{"compound": "amorphous InGaZnO4 (cooled at 270 K/ps)", "system": "O atom (bonded to 3 Ga; to 2 Ga and 1 Zn without the defect; 2.01 Å from the defect) at an O vacancy (charge +2; the missing O was bonded to 1 Ga and 2 Zn; nearest metals Ga at 2.0 Å, Ga at 3.0 Å, Zn at 3.0 Å, Zn at 3.0 Å and Ga at 3.1 Å)", "method": "HSE06 on r2SCAN geometries", "remark": "such values missed their lab check; a learned potential made the glass; includes a lasting rearrangement of the glass", "¹⁷O QCC (C_Q) [MHz]": 6.12}